First-principles data

Compound & Symmetry & Case & Method & Result \\
\hline
FeGeO3 & Pmma & with the lattice vectors of CuGeO3 & HLE17 & maximum spin magnetic moment on a single atom 3.622 μ_B \\
Ti2WIn & P4/mmm & uniaxial strain ε = +3% along [110] & PBEsol & wavenumber of the lowest-lying optical phonon at the Brillouin zone centre (negative if imaginary) 114.1 cm⁻¹ \\